Computed values

SiBrCl3 adsorbed on Si-terminated C54-TiSi2(111) / optB88-vdW//rev-vdW-DF2 (remark: the same calculation in rev-vdW-DF2 missed its lab check) / adsorption energy (negative if bound) -0.53 eV / formation energy (against HCl(g), SiH4(g), HBr(g) and H2(g)) -3.73 eV
aniline adsorbed on 4H-SiC(0001), with one OH on each top Si atom, adsorbed without dissociation, 1.02/nm² / rev-vdW-DF2//r2SCAN+rVV10 (remark: not checked against measurements; an idealized termination) / adsorption energy (negative if bound) -0.56 eV
gas-phase dissociation GeF(dmamp)⁺ → Ge(dmamp) + F⁺, dmamp: 1-dimethylamino-2-methyl-2-propoxo / ωB97M-V//ωB97X-D3(BJ) (remark: not checked against measurements) / dissociation energy at 0 K 15.07 eV
reactant complex of the gas-phase reaction Al(CH3CH(CH3)O)(CH3)2 + HOSiH2OSiH2OH → Al(OSiH2OSiH2OH)(CH3)2 + CH3CH(CH3)OH, singlet; path: proton relay through the neighboring OH; second reactant: a molecular model of a pair of neighbouring silanols; surface modeled: silica / PW6B95-D3(BJ)//ωB97X-D3(BJ) (remark: not checked against measurements) / enthalpy at 298 K relative to the separated reactants -112.0 kJ/mol